[PBE] Ru3Ta [R-3m]: mass per unit volume = 13.58 g cm⁻³, ⟨dNN⟩ = 2.699 Å, unit cell dimension a = 5.553 Å, lattice constant c = 19.95 Å, shortest Ru nearest-neighbor distance = 2.691 Å
[PBEsol] magnesium metaniobate [Cmmm]: mass per unit volume = 4.950 g cm⁻³, ⟨dNN⟩ = 1.944 Å, unit cell dimension a = 6.599 Å, b lattice parameter = 6.721 Å, lattice constant c = 9.260 Å [expt.: MgNb2O6 (magnocolumbite, Pbcn): density = 4.99 g/cm³]
[PBE] CaCd2O6Zn3 [P3m1]: mass per unit volume = 5.205 g cm⁻³, ⟨dNN⟩ = 2.053 Å, unit cell dimension a = 3.480 Å, lattice constant c = 16.95 Å, average of the 4 shortest interatomic distances from the Ca site = 2.199 Å
[PBEsol] tetragonal strontium tin oxide [I4/mcm]: mass per unit volume = 6.367 g cm⁻³, ⟨dNN⟩ = 2.162 Å, unit cell dimension a = 5.670 Å, lattice constant c = 8.254 Å, average of the 6 shortest interatomic distances from the Sn site = 2.059 Å [expt.: SrSnO3 (orthorhombic, Pnma): density = 6.56 g/cm³ (powder, X-ray density)]
[PBEsol] Co2O4PbPd [P2/m]: mass per unit volume = 9.116 g cm⁻³, ⟨dNN⟩ = 1.970 Å, unit cell dimension a = 4.873 Å, b lattice parameter = 2.915 Å, lattice constant c = 6.551 Å, lattice angle β of the conventional cell = 104.1 deg
[r2SCAN] IrSi2 [Fm-3m], +2.4% [001] uniaxial strain: mass per unit volume = 8.997 g cm⁻³, ⟨dNN⟩ = 2.461 Å, shortest bond length from Si to its first coordination sphere = 2.461 Å, maximum distance from Si to its first-shell neighbors = 2.461 Å, mean lateral strain ε_lat = -1.133 %
[PBEsol] CdFeCr4S8 [F-43m] (remark: not the ground state): mass per unit volume = 4.197 g cm⁻³, ⟨dNN⟩ = 2.348 Å, unit cell dimension a = 10.00 Å, average of the 4 shortest interatomic distances from the Cd site = 2.442 Å
[LDA] tin ditelluride [Fd-3m], +1.5% (001) biaxial strain: mass per unit volume = 6.926 g cm⁻³, ⟨dNN⟩ = 2.952 Å, shortest bond length from Te to its first coordination sphere = 2.952 Å, maximum distance from Te to its first-shell neighbors = 2.963 Å, lattice strain Δd/d0 of the (001) planes = -1.921 %